Calculated properties

C13H12N4O2 in P21/m by HSE06 => calculated direct gap Eg^dir 2.41 eV, calculated Eg^SOC 2.41 eV
SnTaV₂O₈ in Cmmm by HSE06 => calculated direct gap Eg^dir 0.99 eV
Cs₂Be₂O₃ in P2₁/c by HSE06 => calculated direct gap Eg^dir 4.87 eV, calculated Eg^SOC 4.76 eV
Ga5As2PS3 in Pmm2 by GW (G0W0 from r²SCAN) => calculated direct gap Eg^dir 2.30 eV, VBM quasiparticle weight Z 0.78, Z_CBM 0.79, calculated Eg^SOC 2.29 eV, calculated smallest direct gap including spin–orbit coupling (SOC) 2.29 eV